{"compound": "Li3RhH4", "space_group": "Cmcm", "method": "DD-r2SCANH with spin-orbit coupling", "theoretical band-gap energy [eV]": 0.85}